PBE run on In2NSb (space group P3m1) finished: calculated density = 6.089 g/cc, mean nearest-neighbor separation = 2.374 Å, lattice constant a = 3.997 Å, c = 7.201 Å, average N-site bond length (4 nearest neighbors) = 2.313 Å
PBEsol run on tin dioxide (SnO2) (space group P3221, No. 154) finished: calculated density = 5.071 g/cc, mean nearest-neighbor separation = 1.957 Å, lattice constant a = 5.228 Å, c = 6.256 Å, shortest Sn–X distance (X any atom) = 1.957 Å [measured: SnO2 (tetragonal, P42/mnm): density = 6.9 g/cm³]
r2SCAN run on ordered VGe0.25Sn0.75 (space group P2/m, No. 10) (remark: doubtful) finished: calculated density = 6.590 g/cc, mean nearest-neighbor separation = 2.584 Å, lattice constant a = 5.307 Å, lattice parameter b = 4.336 Å, c = 7.168 Å, conventional unit cell angle β = 104.9 degrees
PBE run on gadolinium manganite (GdMnO3) (space group R-3c, No. 167) (remark: not the ground state) finished: calculated density = 7.470 g/cc, mean nearest-neighbor separation = 2.051 Å, lattice constant a = 5.533 Å, c = 13.09 Å, average Gd-site bond length (3 nearest neighbors) = 2.278 Å